Simulation summary

Calculations on defect complex of an oxygen vacancy and an added hydrogen atom near the a-La2O3/a-SiO2 heterointerface (d_int = 3.1 Å (in a-La2O3, from interface #1)) with HSE (remark: one site in one model; a metastable level; the glass itself may hold the carrier; the passivant doesn't stay bonded at the defect; includes a wider rearrangement of the stack; its depth differs with its charge; this method missed its lab check) yield a transition level above valence band of amorphous La2O3 (+3/+2) of 3.93 eV.